We ran vdW-DF-cx on Nb4MoN5 (Amm2) and found that its heat of formation is -1.47 eV/atom. When Fe$_3$Cu$_3$Sb$_2$As (P$\bar{6}$, #174) is calculated with DFT (r2SCAN) (remark: not the ground state), the heat of formation is 0.24 eV/atom. When Mg$_4$ZnSn (P4/mmm, #123) is calculated with DFT (LDA), the heat of formation is -0.06 eV/atom. When VMo$_3$ (Fm$\bar{3}$m, #225) is calculated with PBEsol+SOC, the heat of formation is -0.10 eV/atom. We ran DFT (r2SCAN) on HfTiAu (P4/nmm, #129) and found that its heat of formation is -0.42 eV/atom. We ran DFT (r2SCAN) on CaMgAgAuZn (C2221) and found that its heat of formation is -0.41 eV/atom. We ran DFT (LDA) on ordered Sn$_{0.5}$Ge$_{0.1}$Si$_{0.4}$ (Imm2, #44) and found that its heat of formation is 0.11 eV/atom. We ran MS2 on LiScRhSb (F$\bar{4}$3m, #216) and found that its heat of formation is -0.90 eV/atom. We ran mBEEF on Bi$_2$TaNbO$_8$ (P2, #3) and found that its heat of formation is -2.32 eV/atom. When Sn6SiS8 (F-43m) is calculated with DFT (LDA) (remark: doubtful: it includes the strain energy of another functional's geometry), the heat of formation is -0.45 eV/atom. When MgPb2SnTe4 (P2/m) is calculated with optB86b-vdW (remark: doubtful: it includes the strain energy of another functional's geometry), the heat of formation is -0.48 eV/atom. When CaIrCuSi$_2$ (I$\bar{4}$m2, #119) is calculated with DFT-PBEsol, the heat of formation is -0.64 eV/atom. We ran r²SCAN+D3(BJ) on SnInPSe (P3m1) and found that its heat of formation is -0.30 eV/atom. We ran DFT-PBEsol on BaSr$_2$O$_3$ (Immm, #71) and found that its heat of formation is -2.75 eV/atom. We ran PET-OMat-S (machine-learned potential) on MgSn$_2$HgTe$_4$ (P2/m, #10) and found that its heat of formation is -0.35 eV/atom. We ran DFT (r2SCAN) on SrCaPt$_2$Ga$_4$ (Amm2, #38) and found that its heat of formation is -0.82 eV/atom.